Calculated properties

1. Si0.5Ge0.5(100)-(2×1), with one H on each dimer atom, W atom (in F5W; bonded to 5 F, and to Si of the surface) of the adsorbed product of the step Si-H* + WF6 → Si-WF5* + HF, coverage 0.82 per nm²: PBEsol ΔSCF on r2SCAN+rVV10 geometries (remark: not checked against measurements; one random arrangement of the alloy; the product may have lower forms; less sure, as electrons probably drifted into a level that the hole pulls down; less sure for a transition metal in a compound) XPS chemical shift of W 4f7/2 vs. W bonded to 6 F in WF6(g) -5.60 eV
2. bare monoclinic ZrO2(-111), W atom (in Cl5W; bonded to 5 Cl, and to O of the surface) of reacted WCl6 (split into Cl5W (on O and Zr) and Cl (on Zr)), coverage 0.75 per nm²: r2SCAN ΔSCF on r2SCAN+rVV10 geometries (remark: not checked against measurements; other products may be lower; less sure, as electrons probably drifted into a level that the hole pulls down; less sure for a transition metal in a compound) XPS chemical shift of W 4f7/2 vs. W bonded to 6 Cl in WCl6(g) -1.94 eV, W 4f7/2 core-level shift minus its initial-state part, relative to W bonded to 6 Cl in gas-phase WCl6 -1.58 eV